Computed values

formula, symmetry, method, remark, "total Fermi surface area, summed over both spins [Å⁻²]", mean Fermi velocity vF [×10⁵ m/s], Fermi-level DOS per atom [states/(eV atom)]
CaAu2, Imma, DFT (r2SCAN), not checked against measurements, 19.4, 9.19, 0.305
BCoRe, Pnma, RPBE, not checked against measurements; the lattice has imaginary phonons at 295 K in one or more functionals, 21.4, 2.18, 0.679
TiRuP, P-62m, LAK, not checked against measurements; the lattice has imaginary phonons at 295 K in one or more functionals, 19.9, 2.19, 1.03